First-principles data

amorphous gallium-zinc oxide (1:1 Ga:Zn), Ga atom (bonded to 5 O; 3.38 Å from the defect) at an O vacancy holding two H (charge 0; as two H on metals; the missing O was bonded to 2 Ga and 1 Zn; nearest metals Ga at 1.7 Å, Ga at 2.0 Å, Zn at 2.4 Å, Zn at 3.0 Å and Zn at 3.3 Å) / r2SCAN (remark: such values missed their lab check; a learned potential made the glass) / ⁷¹Ga quadrupole coupling constant (C_Q): -19.0 MHz / quadrupolar asymmetry parameter ηQ: 0.78
amorphous gallium-zinc oxide (5:1 Ga:Zn), Ga atom (bonded to 5 O at 1.83 to 2.05 Å), defect-free, quenched sample 4 / r²SCAN with semicore states (remark: such values missed their lab check; a learned potential made the glass) / ⁷¹Ga quadrupole coupling constant (C_Q): 14.4 MHz
amorphous In-Ga oxide (In:Ga = 1:1), Ga atom (bonded to 4 O; 3.67 Å from the defect) at an O vacancy holding one H (charge -1; as H on metal; the missing O was bonded to 2 In and 1 Ga; nearest metals Ga at 1.9 Å, In at 2.3 Å, In at 2.5 Å, In at 3.6 Å and Ga at 3.7 Å) / LAK on r²SCAN geometries (remark: such values missed their lab check; a learned potential made the glass; it may ionize in a larger cell; metals trap two of the electrons, and in HSE06 such forms are almost never as stable as charge +1) / ⁷¹Ga quadrupole coupling constant (C_Q): 17.8 MHz
amorphous In-Ga-Zn-O (In:Ga:Zn = 2:1:3), Ga atom (bonded to 5 O; to 4 O without the defect; 2.38 Å from the defect) at an O vacancy (charge +2; the missing O was bonded to 1 Ga and 2 Zn; nearest metals Zn at 2.0 Å, Ga at 2.4 Å, Zn at 2.7 Å, Zn at 2.8 Å and Ga at 3.3 Å) / HSE06 on r²SCAN geometries (remark: such values missed their lab check; a learned potential made the glass; includes a lasting rearrangement of the glass) / ⁷¹Ga quadrupole coupling constant (C_Q): -29.1 MHz
amorphous In-Ga oxide (In:Ga = 1:2), Ga atom (bonded to 4 O; 3.80 Å from the defect) at interstitial H (charge -1; as H on metal; nearest metals Ga at 1.7 Å, In at 1.9 Å, In at 2.4 Å, Ga at 2.9 Å and Ga at 3.4 Å) / HSE06 on r²SCAN geometries (remark: such values missed their lab check; a learned potential made the glass; usually not the lowest form at this charge) / ⁷¹Ga quadrupole coupling constant (C_Q): -16.8 MHz
amorphous In-Ga-Zn oxide (In:Ga:Zn = 1:2:1), Ga atom (bonded to 5 O at 1.91 to 2.00 Å), defect-free, quenched sample 8 / LAK on r²SCAN geometries (remark: such values missed their lab check; a learned potential made the glass) / ⁷¹Ga quadrupole coupling constant (C_Q): 22.6 MHz
amorphous Ga2O3, Ga atom (bonded to 4 O at 1.85 to 1.90 Å), defect-free, quenched sample 5 / LAK on r²SCAN geometries (remark: such values missed their lab check; a learned potential made the glass) / ⁷¹Ga quadrupole coupling constant (C_Q): -13.4 MHz
amorphous In-Ga-Zn-O (In:Ga:Zn = 1:4:1), Ga atom (with a share of the trapped electrons; neighbours O at 1.90, 1.93 and 1.96 Å; nearest metal Ga at 2.42 Å; 1.24 Å from the defect) at an O vacancy (charge 0; the missing O was bonded to 3 Ga; nearest metals Ga at 1.2 Å, Ga at 1.7 Å, Ga at 3.0 Å, Zn at 3.1 Å and Ga at 3.5 Å) / LAK on r²SCAN geometries (remark: such values missed their lab check; a learned potential made the glass; the sign means little, as η is near 1) / ⁷¹Ga quadrupole coupling constant (C_Q): -15.2 MHz / quadrupolar asymmetry parameter ηQ: 0.97
amorphous indium-gallium oxide (3:1 In:Ga), Ga atom (neighbours O at 1.82, 1.85 and 1.87 Å; H at 1.57 Å; nearest metal In at 3.24 Å; 1.57 Å from the defect) at interstitial H (charge -1; as H on metal; nearest metals Ga at 1.6 Å, In at 2.4 Å, In at 3.1 Å, In at 3.3 Å and Ga at 3.6 Å) / LAK on r²SCAN geometries (remark: such values missed their lab check; a learned potential made the glass; usually not the lowest form at this charge; includes a lasting rearrangement of the glass) / ⁷¹Ga quadrupole coupling constant (C_Q): -16.4 MHz / quadrupolar asymmetry parameter ηQ: 0.70
amorphous In-Ga-Zn-O (In:Ga:Zn = 2:1:2), Ga atom (neighbours O at 1.85, 1.85 and 1.86 Å; H at 1.61 Å; nearest metal In at 3.03 Å; 1.61 Å from the defect) at an O vacancy holding one H (charge +1; as H on metal; the missing O was bonded to 2 Ga and 1 Zn; nearest metals Ga at 1.7 Å, Zn at 2.1 Å, Ga at 2.8 Å, Zn at 2.9 Å and In at 3.4 Å) / HSE06 on r²SCAN geometries (remark: such values missed their lab check; a learned potential made the glass; includes a lasting rearrangement of the glass) / ⁷¹Ga quadrupole coupling constant (C_Q): -7.3 MHz / quadrupolar asymmetry parameter ηQ: 0.65
amorphous InGaZnO4, Ga atom (bonded to 4 O; 3.10 Å from the defect) at an O vacancy holding one H (charge -1; as H on metal; the missing O was bonded to 1 In, 1 Ga and 1 Zn; nearest metals Zn at 1.7 Å, In at 1.9 Å, Ga at 2.3 Å, Ga at 2.6 Å and Ga at 3.1 Å) / r2SCAN (remark: such values missed their lab check; a learned potential made the glass; it may ionize in a larger cell; metals trap two of the electrons, and in HSE06 such forms are almost never as stable as charge +1) / ⁷¹Ga quadrupole coupling constant (C_Q): -13.2 MHz / quadrupolar asymmetry parameter ηQ: 0.40
amorphous indium-gallium oxide (1:5 In:Ga), Ga atom (bonded to 4 O; to 5 O without the defect; 1.67 Å from the defect) at an O vacancy (charge +2; the missing O was bonded to 2 In and 2 Ga; nearest metals Ga at 1.7 Å, Ga at 2.2 Å, In at 2.5 Å, In at 2.9 Å and Ga at 3.1 Å) / HSE06 on r²SCAN geometries (remark: such values missed their lab check; a learned potential made the glass; includes a lasting rearrangement of the glass; the sign means little, as η is near 1) / ⁷¹Ga quadrupole coupling constant (C_Q): 22.1 MHz
amorphous Ga-Zn oxide (Ga:Zn = 2:1), Ga atom (bonded to 4 O; 3.93 Å from the defect) at an O vacancy with one H 4.1 Å away (charge -1; as H on metal; the missing O was bonded to 2 Ga and 1 Zn; the metals nearest to the vacant site are Zn at 1.3 Å, Ga at 1.4 Å, Ga at 2.5 Å, Ga at 3.3 Å and Ga at 3.7 Å) / HSE06 on r²SCAN geometries (remark: such values missed their lab check; a learned potential made the glass; metals trap two of the electrons; includes a lasting rearrangement of the glass) / ⁷¹Ga quadrupole coupling constant (C_Q): -11.2 MHz
amorphous In-Ga-Zn-O (In:Ga:Zn = 3:2:1), Ga atom (bonded to 5 O; 3.26 Å from the defect) at interstitial H (charge -1; as a hydroxyl; nearest metals Ga at 2.5 Å, Ga at 2.6 Å, Ga at 2.6 Å, In at 2.8 Å and In at 2.8 Å) / HSE06 on r²SCAN geometries (remark: such values missed their lab check; a learned potential made the glass; it may ionize in a larger cell; metals trap two of the electrons, and in HSE06 such forms are almost never as stable as charge +1; includes a lasting rearrangement of the glass) / ⁷¹Ga quadrupole coupling constant (C_Q): -24.5 MHz
amorphous In-Ga-Zn-O (In:Ga:Zn = 2:3:1), Ga atom (bonded to 5 O at 1.88 to 1.99 Å), defect-free, quenched sample 5 / r²SCAN with semicore states (remark: such values missed their lab check; a learned potential made the glass) / ⁷¹Ga quadrupole coupling constant (C_Q): 21.3 MHz
amorphous indium-gallium oxide (2:1 In:Ga), Ga atom (neighbours O at 1.86, 1.88, 2.00 and 2.01 Å; H at 1.90 Å; nearest metal In at 3.17 Å; 1.9 Å from the defect) at an O vacancy holding one H (charge +1; as H on metal; the missing O was bonded to 2 In and 1 Ga; nearest metals Ga at 2.0 Å, In at 2.1 Å, In at 2.2 Å, In at 3.4 Å and In at 3.6 Å) / r2SCAN (remark: such values missed their lab check; a learned potential made the glass; includes a lasting rearrangement of the glass; the sign means little, as η is near 1) / ⁷¹Ga quadrupole coupling constant (C_Q): 11.0 MHz / quadrupolar asymmetry parameter ηQ: 0.96
amorphous In-Ga-Zn-O (In:Ga:Zn = 2:1:1), Ga atom (bonded to 4 O; 2.25 Å from the defect) at interstitial H (charge -1; as a hydroxyl; nearest metals Ga at 2.2 Å, Zn at 2.3 Å, In at 2.4 Å, In at 3.0 Å and In at 3.0 Å) / LAK on r²SCAN geometries (remark: such values missed their lab check; a learned potential made the glass; it may ionize in a larger cell; metals trap two of the electrons, and in HSE06 such forms are almost never as stable as charge +1) / ⁷¹Ga quadrupole coupling constant (C_Q): 27.5 MHz
amorphous gallium-zinc oxide (1:2 Ga:Zn), Ga atom (bonded to 5 O; 3.25 Å from the defect) at an O vacancy holding two H (charge 0; as two H on metals; the missing O was bonded to 4 Zn; nearest metals Zn at 1.6 Å, Zn at 1.8 Å, Zn at 2.3 Å, Zn at 2.6 Å and Zn at 3.4 Å) / LAK on r²SCAN geometries (remark: such values missed their lab check; a learned potential made the glass) / ⁷¹Ga quadrupole coupling constant (C_Q): 26.4 MHz
amorphous In-Ga-Zn-O (In:Ga:Zn = 1:1:2), Ga atom (bonded to 4 O; 3.49 Å from the defect) at an O vacancy (charge +2; the missing O was bonded to 1 Ga and 2 Zn; nearest metals Zn at 2.4 Å, Zn at 2.5 Å, Ga at 3.0 Å, Zn at 3.1 Å and Ga at 3.3 Å) / HSE06 on r²SCAN geometries (remark: such values missed their lab check; a learned potential made the glass) / ⁷¹Ga quadrupole coupling constant (C_Q): 19.9 MHz
amorphous In-Ga-Zn-O (In:Ga:Zn = 1:3:6), Ga atom (bonded to 4 O at 1.82 to 1.90 Å), defect-free, quenched sample 6 / r²SCAN with semicore states (remark: such values missed their lab check; a learned potential made the glass; the sign means little, as η is near 1) / ⁷¹Ga quadrupole coupling constant (C_Q): -11.6 MHz